HSE06 at r2SCAN's lattice predicts that arsenic replacing silicon adjacent to carbon on the silicon site in 4H-silicon carbide (4H polytype, charge +1, C1 symmetry, local vibrational mode: the highest of 6 found about its light atoms, mostly of atoms other than the defect's C, in a phonon gap) (remark: its lab check passed, but had no case like this; the defect has a further local mode, which wasn't calculated) has a harmonic wavenumber of 728 cm-1.
rev-vdW-DF2 predicts that the band of the bend of OH bonded to Hf and Si (one mode per cell) at the reacting site after the step O-H* + HfCl4 → O-HfCl3* + HCl on hydroxylated α-cristobalite SiO₂(101) (single silanols, 4.9 OH/nm²) (1.6 nm² cell) (remark: such values missed their lab check in r2SCAN+rVV10; the product may have lower forms) has a harmonic wavenumber of 1124 cm-1.
DFT-PBEsol gives the band of the Hf-Cl stretch of Cl bonded to Hf (mixed with the motion of the slab's own bonds; the lower in wavenumber of 2 such; one mode per cell) at the reacting site after the step HfCl4 → HfCl3* + Cl* on clean p(2×2)-reconstructed Si(100) surface with asymmetric dimers (1.2 nm² cell) (remark: the product may have lower forms; less sure, as it couples to atoms that were held) a harmonic wavenumber of 321 cm-1.
rev-vdW-DF2 predicts that the band of the N-H stretch of weakly hydrogen-bonded NH bonded to two Si (3 modes per cell) at the reacting site before the step N-H* + Hf(OMe)4 → N-Hf(OMe)3* + MeOH on (0001)-oriented β-Si₃N₄ with 6.0 NH₂ and 6.0 NH surface species per nm² (1.5 nm² cell) (remark: such values missed their lab check in r2SCAN+rVV10) has a harmonic wavenumber (intensity-weighted mean) of 3260 cm-1.
rev-vdW-DF2 gives the band of the O-H stretch of weakly hydrogen-bonded OH bonded to two Al (mixed with the O-H stretch of hydrogen-bonded OH bonded to two Al; one mode per cell) at the reacting site after the step O-H* + MoF6 → O-MoF5* + HF on OH-terminated α-Al₂O₃(0001) with 15.3 bridging OH nm⁻² (1.4 nm² cell) (remark: such values missed their lab check in r2SCAN+rVV10; the product may have lower forms) a harmonic wavenumber of 3660 cm-1.
DFT (r2SCAN) gives hydrogen at an interstitial site in germanium (at the measured lattice, charge +1, D3d symmetry, local vibrational mode: the highest of 2, an asymmetric Ge-H-Ge stretch) (remark: rough, as the stretch pulls hard on its neighbours) a harmonic wavenumber of 1948 cm-1, a harmonic wavenumber (64-site cell, one k-point) of 1939 cm-1 and a harmonic wavenumber (D in place of the defect's H) of 1381 cm-1.
RPBE at r2SCAN's lattice predicts that nitrogen replacing oxygen adjacent to hydrogen at an interstitial site in monoclinic hafnium oxide in P2₁/c (charge +2, at a 3-fold site of O, C1 symmetry, local vibrational mode: the highest of 3, mainly a stretch of N-H) has a harmonic wavenumber of 3343 cm-1.
HSE06 at r2SCAN's lattice gives F on O's site next to interstitial H in HfZrO4 in Pc (polar orthorhombic phase, Hf and Zr in alternate (001) planes, charge -2, at a 3-fold site of O, C1 symmetry, local vibrational mode: the highest of 3) a harmonic wavenumber (96-site cell, one k-point) of 1713 cm-1.
DFT (r2SCAN) gives oxygen at an interstitial site in gallium arsenide (charge 0, C1 symmetry, local vibrational mode: the 2nd highest of 2) a harmonic wavenumber of 428 cm-1, a harmonic wavenumber (64-site cell, one k-point) of 428 cm-1 and a harmonic wavenumber (¹⁸O in place of ¹⁶O at the defect's O) of 414 cm-1.